formula & symmetry & theory & B_0 [GPa] \\
\hline
Mg₈FeGa₈Al₇O₃₂ & C2 & r2SCAN & 204 \\